DFT results

[DFT (PBE)] Ni4In7Sb (space group No. 160), +1.2% biaxial strain in the (0001) plane: lattice constant a = 4.453 Å, lattice constant c = 43.04 Å, density = 7.820 g/cm³, mean distance to the nearest neighbour = 2.673 Å, shortest distance from Sb to its first shell of neighbours = 2.628 Å, longest distance from Sb to its first shell of neighbours = 2.702 Å
[DFT-LDA] TaNbO5 (space group No. 6), +1% uniaxial strain along [001]: lattice constant a = 3.789 Å, lattice constant c = 6.781 Å, density = 6.298 g/cm³, longest distance from O to its first shell of neighbours = 2.230 Å, mean transverse strain = -0.416 %